| Compound | System | Functional | Remark | Result |
|---|---|---|---|---|
| OH-terminated α-cristobalite SiO2(101) with 4.9 single Si-OH groups per nm² | band of the O-H stretch of hydrogen-bonded OH bonded to Si (the higher in wavenumber of 2 such; one mode per cell) at the reacting site after the step O-H* + Mo(NMe2)4 → O-Mo(NMe2)3* + HNMe2, lateral cell size 1.6 nm² | rev-vdW-DF2 | the product may have lower forms | bond length averaged over the stretching bonds 0.990 Å |
| otherwise hydrogen-terminated Si(110) surface | band of the symmetric Ge-H stretch of GeH3 bonded to Ge (one mode per cell) at the reacting site after the step GeH4(g) → GeH3* + H* (at two bonded surface atoms (bare Ge and bare Ge)), lateral cell size 1.3 nm² | rev-vdW-DF2 | the product may have lower forms | bond length averaged over the stretching bonds 1.544 Å |
| Ge(100)-(2×1) with coadsorbed SH and H (one pair per dimer, all SH along one edge of the dimer row) | band of the Ge-S stretch of SH bonded to Ge (4 modes per cell), lateral cell size 1.3 nm² | GGA-PBEsol | - | bond length averaged over the stretching bonds 2.249 Å |
| a-InGaZnO4 terminated by OH at an areal density of 6.9 nm⁻² | band of the O-H stretch of OH bonded to Ga and In (2 modes per cell) at the reacting site before the step O-H* + O-AlCl2* → (O)2AlCl* + HCl (earlier: AlCl3 monomer binds at O-H and loses Cl as HCl), lateral cell size 1.2 nm² | rev-vdW-DF2 | one small patch, and a learned potential made the glass; other bonds also changed, which the equation doesn't show | bond length averaged over the stretching bonds 0.977 Å |
| (0001) surface of β-Si3N4 bearing 6.0 NH2 and 6.0 NH per square nanometer | band of the symmetric N-H stretch of hydrogen-bonded NH2 bonded to Si (one mode per cell) at the reacting site after the step N-H* + Si(nPr)(OMe)3 → N-Si(nPr)(OMe)2* + MeOH, lateral cell size 1.5 nm² | r2SCAN+rVV10 | the product may have lower forms | bond length averaged over the stretching bonds 1.014 Å; Cartesian force constant of the bonded pair projected onto the bond axis 40.8 eV/Å²; hydrogen-bond length from H to N or O 2.17 Å |
| half a monolayer of O in threefold-hollow sites on Mo(110), 2×1 | band of the symmetric Mo-O stretch of OH bonded to three Mo (one mode per cell) at the reacting site after the step H2O → OH* + H* (H2O dissociates at a bond to H), lateral cell size 1.1 nm² | rev-vdW-DF2 | the product may have lower forms | bond length averaged over the stretching bonds 2.139 Å |
| Ru(0001) + 1/4 ML O (hcp hollows, 2×2) | band of the symmetric C-H stretch of CH3 bonded to Ru (one mode per cell) at the reacting site after the step InMe3 → InMe2* + Me*, lateral cell size 1.0 nm² | r2SCAN+rVV10 | the product may have lower forms | bond length averaged over the stretching bonds 1.100 Å; Cartesian force constant of the bonded pair projected onto the bond axis 28.4 eV/Å² |
| bare Ir(111) surface | band of the antisymmetric N-C stretch of CH3 bonded to N (mixed with the rock of CH3 bonded to N; the lower in wavenumber of 2 such; one mode per cell) at the reacting site after the step SiMe3* → SiMe2* + Me* (earlier: SiMe3(NMe2) dissociates at its bond to NMe2), lateral cell size 1.0 nm² | r2SCAN+rVV10 | the product may have lower forms | bond length averaged over the stretching bonds 1.469 Å; Cartesian force constant of the bonded pair projected onto the bond axis 17.7 eV/Å²; weight of the assigned motion in the band 45 % |